DFT results

Crystal  Space group  Case  Functional  Remark  Result
monoclinic Hf0.5Zr0.5O2, space group P21/c, doped with magnesium (3.12% of cation sites) and containing 1.56% compensating oxygen vacancies  -  Zr16Hf15MgO63 SQS supercell, one configuration, matched to the polar phase's (001) plane at +3% biaxial strain, own lowest-energy orientation  r2SCAN+rVV10  -  mean qB(Mg) 1.77 e; mean qB(Hf) 2.72 e; mean qB(Zr) 2.68 e; mean qB(O) -1.36 e
bare Rh(111)  -  Mo atom (in Cl4Mo; bonded to 4 Cl, and to 3 Rh of the surface) of the adsorbed product of the step MoCl5 → MoCl4* + Cl*, coverage 1.01 per nm²  PBEsol ΔSCF on r2SCAN+rVV10 geometries  not checked against measurements; the product may have lower forms; about the mean of a spin-split line; less sure for a transition metal in a compound  vacuum-referenced Mo 3d5/2 binding-energy shift from Mo bonded to 6 C in gas-phase molybdenum hexacarbonyl (using the adsorbate-free surface's work function) -1.13 eV
initially bare rutile TiO2(110), after adsorbing 7.8 HCl per nm²  -  removal of one surface atom as H2O(g), 1.15 nm² cell  HSE06//r2SCAN+rVV10  not checked against measurements; a rebuilt layer, which a real surface needn't reach; an upper bound; sensitive to the slab's thickness  ΔE_rem (minimum over sites found, any ligands supplied by the surface) 0.58 eV
Si(100)-(2×1), with one Br on each dimer atom  -  one impact of a neutral 25 eV Ar atom, incident along the normal, on a line that passes 0.53 Å from Si 2.5 Å below the top and 1.39 Å from Si 3.8 Å below the top, slab at 0 K, depths below the host's highest atom, negative above it  r2SCAN molecular dynamics  one trajectory, not a mean  Ek(projectile) at t = 1.2 fs 25.03 eV; Ek(projectile) at t = 7.1 fs 25.00 eV; Ek(projectile) at t = 13 fs 24.65 eV; Ek(projectile) at t = 19 fs 23.49 eV; Ek(projectile) at t = 25.2 fs 21.84 eV; Ek(projectile) at t = 31.6 fs 21.52 eV
fluorinated β-phase Ga2O3(010) with 11.6 F per square nanometre  -  ligand transfer F* + Al(CH3)3 → CH3* + AlF(CH3)2, which hands CH3 to a top Ga atom (originally bonded to 3 F and 2 O; already with 1 CH3 in place of as many F), in-plane supercell area: 1.37 nm2  RPBE//r2SCAN+rVV10  not checked against measurements; a ligand has nearly transferred in the adsorbed state; the surface is metastable, as it has a lower form  energy of adsorption before the reaction step (negative if bound) -0.84 eV
gaseous Ga(CH2tBu)Cl2  -  name: dichloro(neopentyl)gallium  binary-encounter-Bethe (BEB) theory on Hartree-Fock orbitals with an ωB97M-V threshold  not checked against measurements  total EI cross section (12 eV) 0.194 Å²; total EI cross section (15 eV) 1.97 Å²; total EI cross section (20 eV) 6.85 Å²; total EI cross section (30 eV) 13.9 Å²; total EI cross section (50 eV) 19.9 Å²; total EI cross section (70 eV) 21.3 Å²
MgO  Fm-3m  interstitial Fe, charge +2, 4 unpaired electrons, no free-carrier scattering, 1e20 defects/cm³  PBEsol (partly with r2SCAN force constants) + T-matrix and Boltzmann transport  the same calculation in r2SCAN missed its lab check on dopants that give free carriers; the defect's scattering is probably a little low; leaves out scattering by the defect's spin or reorientation  average defect scattering rate of 2 THz phonons from the force-constant difference alone 88 ns⁻¹; average defect scattering rate of 3 THz phonons from the force-constant difference alone 400 ns⁻¹; average defect scattering rate of 4 THz phonons from the force-constant difference alone 250 ns⁻¹; average defect scattering rate of 6 THz phonons from the force-constant difference alone 250 ns⁻¹; average defect scattering rate of 8 THz phonons from the force-constant difference alone 220 ns⁻¹; average defect scattering rate of 12 THz phonons from the force-constant difference alone 300 ns⁻¹
near-interfacial V_O defect containing 2 added H atoms, a-Al2O3 on a-InGa3Zn2O8  -  0.3 Å into the a-InGa3Zn2O8 from interface 1  HSE  one site in one model; the passivant doesn't stay bonded at the defect; its depth differs with its charge  total spin magnetisation in charge state +4 0.00 μ_B
gas-phase dissociation Hf(OMe)4(NCMe)⁻ → Hf(OMe)3(NCMe) + OCH3⁻  -  NCMe: acetonitrile  ωB97M-V//ωB97X-D3(BJ)  not checked against measurements  energy change on dissociation at 0 K 3.10 eV
aqueous conversion of [Cr(H2O)6]²⁺ (octahedral, quintet) to [Cr(H2O)5]²⁺ (square pyramidal, quintet)  -  balancing H2O in the liquid state  LC-ωPBE-D3(BJ)/SMD//B3LYP-D4 with no outer waters  not checked against measurements  standard Gibbs free energy change at 25 °C -1.3 kJ mol⁻¹
amorphous In-Zn oxide (In:Zn = 1:3)  -  O atom (bonded to 4 Zn; 2.95 Å from the defect) at an O vacancy holding one H (charge +1; as H on metal; the missing O was bonded to 1 In and 3 Zn; nearest metals Zn at 1.9 Å, Zn at 2.0 Å, In at 2.3 Å, Zn at 2.4 Å and Zn at 3.1 Å)  r²SCAN  such values missed their lab check; a learned potential made the glass  C_Q(¹⁷O) -1.85 MHz; EFG tensor asymmetry 0.41
the gas-phase reaction CH3CH(CH3)NCCHNC(CH3)CH3 → CH3C(CH3)NCHCNH + CH3CHCH2  -  -  ωB97M-V//PBE0-D3(BJ)  not checked against measurements  ΔH_rxn at 298 K 85.1 kJ mol⁻¹
freestanding ZrO2 membrane with (112) faces and 8 cation layers, derived from the tetragonal P42/nmc polymorph  -  Miller indices referred to a 3.6 × 3.6 × 5.2 Å cell, under -3% biaxial strain, clean surfaces  r2SCAN+rVV10  not checked against measurements; it may have no barrier to the lower form; only metastable  tensile (+) or compressive (−) surface stress along the cell's 4.93 Å axis -1.18 N/m; in-plane surface stress normal to the 4.93 Å lattice vector (positive = tensile) 8.32 N/m; unsigned shear surface stress along the cell's 4.93 Å side 0.16 N/m
amorphous In-Ga-Zn-O (In:Ga:Zn = 1:1:2)  -  Zn atom (bonded to 4 O; 3.85 Å from the defect) at an O vacancy holding two H (charge 0; as two H on metals; the missing O was bonded to 2 In and 2 Zn; nearest metals Zn at 2.1 Å, Zn at 2.2 Å, In at 2.2 Å, In at 2.5 Å and Zn at 3.5 Å)  r²SCAN  such values missed their lab check; a learned potential made the glass  ⁶⁷Zn quadrupolar coupling constant C_Q 18.8 MHz; EFG tensor asymmetry 0.61
reaction RuCl2(CO)2(g) → RuCl(CO)2(g) + Cl(g)  -  -  B2GP-PLYP-D3(BJ)//ωB97X-D3(BJ)  not checked against measurements  D_0 2.81 eV
cyclo[C(CHCH2)CHCHCHCHCH]* → cyclo[C(CHCH)CHCHCHCHCH]* + H* on Mo(110)  -  -  harmonic transition-state theory on rev-vdW-DF2  this method missed its lab check on barriers  log10(k1/s⁻¹), forward step, T = 200 °C 7.9; log10(k1/s⁻¹), forward step, T = 300 °C 8.8; log10(k1/s⁻¹), forward step, T = 400 °C 9.5; log10 of the reverse rate constant in s⁻¹ at 300 °C, per site at unit coverages 5.1; log₁₀ of the surface reaction probability per collision from the gas phase at 300 °C 0.0